Simulation summary

Task: estimate the HSE06 result for the (Hᵢ + F_{O}) complex in alpha-quartz silicon dioxide (net spin moment: 1 μB for charge -1, 0 μB for charge -2) (remark: it has rearranged away from the named sites; one charge is never the lowest (negative U); the pair isn't bound at some charges; one vibration describes it poorly; such barriers missed their lab check, and real ones can be far lower).
Answer: classical electron-capture energy barrier from the crossing of the configuration-coordinate curves, initial charge -1 0.04 eV, Marcus barrier for electron capture in charge state -1 0.02 eV and E_b (Marcus), hole capture, q = -2 2.41 eV

Q: What does PBEsol give for an ordered alloy with Cu on 1 of 8 Ti sites in TiN [Fm-3m] (neutral Ti7CuN8 cell of symmetry R3m, in tension along [100], other stresses relaxed) (remark: the cell distorts with no load, and only one orientation of that was followed)?
A: The Cauchy stress at 10% tensile strain is 21.1 GPa, the Cauchy stress at 10.6% tensile strain is 20.9 GPa, the Cauchy stress at 11.2% tensile strain is 19.2 GPa and the Cauchy stress at 12.5% tensile strain is 18.1 GPa.

Task: estimate the optB86b-vdW result for monolayer SnSSe on monolayer PtSe₂, S-Sn-Se from the bottom, in AbC CbA stacking (bottom-up stacking notation, uppercase anions, strained into a commensurate 1×1 cell) (remark: not checked against measurements; rough, as the gap is nearly or fully closed).
Answer: electrostatic potential offset between vacuum plateaus (top minus bottom) 329.2 mV

Q: What does r2SCAN give for an O atom (bonded to 4 Zn; 3.68 Å from the defect) at an O vacancy (charge +2; the missing O was bonded to 3 In and 1 Zn; nearest metals In at 2.3 Å, In at 2.4 Å, In at 2.7 Å, Zn at 2.8 Å and Zn at 3.2 Å) in amorphous In-Zn oxide (In:Zn = 1:5) (remark: such values missed their lab check; a learned potential made the glass)?
A: The ¹⁷O quadrupole coupling C_Q (eQV_zz/h) is -1.99 MHz and the EFG asymmetry parameter η is 0.34.